crystal	system	method	remark	¹¹⁵In C_Q [MHz]
amorphous InGaZnO4	In atom (bonded to 5 O; to 6 O without the defect; 3.93 Å from the defect) at an O vacancy with one H 2.2 Å away (charge -1; as H on metal; the missing O was bonded to 1 In, 1 Ga and 1 Zn; the metals nearest to the vacant site are In at 1.6 Å, Ga at 1.7 Å, Zn at 2.5 Å, Zn at 2.7 Å and Ga at 3.7 Å)	LAK on r²SCAN geometries	such values missed their lab check, which had only other elements; a learned potential made the glass; metals trap two of the electrons, and in HSE06 such forms are almost never as stable as charge +1	155